First-principles data

Task: estimate the PBEsol result for AlHgCdCuSe4 (I-4, #82).
Answer: G_VRH 20.57 GPa, Young's modulus (Voigt–Reuss–Hill average) 55.50 GPa, elastic stiffness coefficient c11 78.76 GPa, elastic stiffness coefficient c12 52.95 GPa, elastic stiffness coefficient c13 53.12 GPa and elastic stiffness coefficient c33 75.66 GPa

Task: estimate the PET-OMAD-S (machine-learned potential) result for IrScY (Pnma, #62) (remark: doubtful: it relaxed to a cell whose proportions differ from the given one's by over 8%).
Answer: G_VRH 20.19 GPa, Young's modulus (Voigt–Reuss–Hill average) 56.66 GPa, νH 0.403, polycrystalline longitudinal sound velocity 3.815 km s⁻¹, polycrystalline transverse sound velocity 1.537 km s⁻¹ and θD from elastic constants 187.5 K